DFT results

Ga dangling bond with two As and one O back-bond near the Al2O3/cation-terminated In0.5Ga0.5As(001) interface, 0.5 Å into the In0.5Ga0.5As from interface 1, the upper cation-terminated (001) face of In0.5Ga0.5As against Al2O3, total charge 0, reaction: among the atoms of Ga-H + HCl, a step that breaks Cl-H and forms In-Cl, Al-O and H-H by HSE (remark: one path at one site in one model; the H2 is bound to the site; an end point may not be fully relaxed; the products have a lower arrangement; not checked against measurements) => final-state energy minus the summed energies of the separate neutral passivated site and gas-phase HCl molecule 0.26 eV